Simulation summary

Pd8AuSi2 (P1)
functional: r2SCAN meta-GGA
ρ × λ (worst axis): 24.0 ×10⁻¹⁶ Ω m²